SrMgB$_2$O$_5$ (space group P2$_1$/c) by r²SCAN -> calculated E$_{gap}$ 5.52 eV
LiGeAs (space group R$\bar{3}$m) by a learned potential, on a structure that the potential relaxed and DFT didn't -> volume of the MLFF-optimized structure without DFT optimization 18.62 A^3/atom, MLFF formation energy E$_{form}$ of the MLFF-optimised structure without DFT re-optimisation -0.288 eV per atom, ΔE$_{MLIP}$ vs. competing phases (MLIP-relaxed, not DFT-relaxed) 108 meV per atom
AuSi$_7$(P$_2$O$_7$)$_8$ (space group P$\bar{1}$) by r²SCAN (remark: the magnetic order is undecided) -> maximum local moment m$_{max}$ 0.39 Bohr magnetons
Fe$_{21}$Ge$_4$BAs$_3$ (space group P$\bar{3}$m1), (0001)-oriented surface, slab: large by r²SCAN -> r2SCAN-calculated hydrogen adsorption energy ΔE_H -0.88 eV, r2SCAN-calculated sulfur adsorption energy ΔE_S -1.95 eV, r2SCAN-calculated ΔΔE_ads(H − S) 1.07 eV